Simulation summary

Formula	Symmetry	System	Theory	Remark	Result
Y6BSe3S2	#12	(010) slab, 5.9 Å thick film	GGA-PBEsol	-	WF 2.82 eV
Li6S2Se	#139	-	r²SCAN	-	hole eff. mass (directional harmonic avg.) 0.750 mₑ
Cu2Te	C2/m	-	r2SCAN+D3(BJ)+SOC	-	average DOS within approximately ±0.4 eV of the Fermi level 0.224 states/eV per atom
Zr2Si	#140	Nb substitutional on Si, 1 out of 8	GGA-PBEsol	-	average DOS within approximately ±0.4 eV of the Fermi level 0.739 states/eV per atom
NbSnS3Se	P3m1	Bi substituting for Sn (next to 6 S), 1 in 6	BEEF-vdW	doubtful: it includes the strain energy of another functional's geometry	substitutional energy 1.37 eV
Co6PdNi	#156	Cu substitutional on Co (site 5 of 6), Cu doping level: 16.7%	HSE12s	-	average DOS within approximately ±0.4 eV of the Fermi level 0.286 states/eV per atom; spin polarization around the Fermi energy -23.90 %; net spin magnetic moment per cell 11.43 Bohr magnetons; maximum local spin moment 2.303 Bohr magnetons
CdAt2	#166	nanosheet, 4-layer stack	LAK	-	hole eff. mass (directional harmonic avg.) 0.579 mₑ
SiSn	#199	(110) slab, 10.1 Å film with H-terminated surfaces	MGGAC	-	electron affinity χ 4.33 eV